Simulation summary

When a surface Ta atom (bonded to H and 3 N, and to C and Si of the adsorbate; 0.1 Å above the adsorbate-free surface's top heavy atom) beside reacted SiMe3(NMe2) (split into C4H12NSi (on Ta), CH2 (on Ta) and H (on Ta)) on bare θ-TaN(0001), ending in Ta (surface concentration Γ = 1.12 nm⁻²) is calculated with r²SCAN+rVV10 (remark: the surface is metastable, as it has a lower form; other products may be lower), the bond length Ta-H is 2.18 Å, the shortest bond length Ta-N is 2.25 Å, the longest bond length Ta-N is 2.28 Å, the bond length Ta-C (to the adsorbate) is 2.66 Å and the bond length Ta-Si (to the adsorbate) is 2.69 Å.